Calculated properties

Cs2SeBr6 (Fm-3m), +2.4% uniaxial strain along [111] by DFT-r2SCAN => calculated band gap 2.07 eV
W2VN3 (C2/m) by LDA (VWN) => density of states within about 0.4 eV of the Fermi level 0.666 states/eV per atom, largest spin moment on one atom 1.030 μB
Lu2CoGa8 (P4/mmm) by BLYP => density of states within about 0.4 eV of the Fermi level 0.382 states/eV per atom
ordered Sn0.5Si0.5O2 (P-3m1) by DFT-PBE => density 2.613 g/cm³, mean distance to the nearest neighbour 1.741 Å, lattice constant a 5.579 Å, lattice constant c 9.939 Å, mean distance from the Sn site to its 4 nearest neighbours 1.889 Å